## amorphous InGaZnO4 of low density (4.75 g/cm³), In atom (neighbours O at 2.09, 2.11, 2.14, 2.14 and 2.29 Å; nearest metal Ga at 3.08 Å; 3.05 Å from the defect) at an O vacancy holding two H (charge +1; as H2; the missing O was bonded to 1 Ga and 2 Zn; nearest metals Ga at 1.8 Å, Zn at 2.6 Å, Zn at 2.8 Å, In at 3.1 Å and Ga at 3.7 Å)
r2SCAN results
remark: not checked against measurements; a learned potential made the glass; the structure isn't a minimum in HSE06; this method's Ga and In couplings were 30 to 70% too small in two measured radicals; the isotropic part lacks core polarization; this form is never the stable one in HSE06
isotropic ¹¹⁵In hyperfine coupling: -22.9 MHz
principal ¹¹⁵In hyperfine value (smallest in size): -20.6 MHz
principal ¹¹⁵In hyperfine value (middle in size): -23.3 MHz
principal ¹¹⁵In hyperfine value (largest in size): -24.8 MHz